Simulation summary

Task: estimate the r2SCAN result for the zirconium titanium cadmium carbide ZrTi<sub>2</sub>CdC<sub>2</sub> (space group P6<sub>3</sub>/mmc).
Answer: bulk elastic modulus 138 GPa

Task: estimate the r2SCAN result for RuCo<sub>4</sub>Y<sub>4</sub>CaC<sub>5</sub> (space group P4<sub>2</sub>/m).
Answer: bulk elastic modulus 126 GPa

Task: estimate the r2SCAN+U result for Co<sub>5</sub>AsO<sub>8</sub> (space group R-3m).
Answer: bulk elastic modulus 174 GPa

Q: What does r2SCAN give for the thorium iridium sulfide Th<sub>2</sub>IrS (space group I4<sub>1</sub>/amd)?
A: The bulk elastic modulus is 98 GPa.

Q: What does r2SCAN+U give for FeSbO3 (space group Cmc21)?
A: The bulk elastic modulus is 72 GPa.

Task: estimate the r2SCAN result for Mn2Ni2SiAs (space group P-6).
Answer: bulk elastic modulus 138 GPa

Task: estimate the r2SCAN result for BeFeS2 (space group R3m).
Answer: bulk elastic modulus 75 GPa

Q: What does r2SCAN+rVV10 give for TeSe2 (space group Ama2)?
A: The bulk elastic modulus is 13 GPa.

Q: What does r2SCAN give for ε-tricobalt nitride?
A: The bulk elastic modulus is 203 GPa.

Q: What does r2SCAN give for the strontium hafnium oxide SrHf<sub>7</sub>O<sub>15</sub> (space group P-1)?
A: The bulk elastic modulus is 166 GPa.

Task: estimate the r2SCAN result for the zirconium tungsten nitride ZrWN<sub>2</sub> (space group C2/m).
Answer: bulk elastic modulus 300 GPa

Task: estimate the r2SCAN result for ReCo<sub>2</sub>Ir intermetallic (space group Cmcm).
Answer: bulk elastic modulus 293 GPa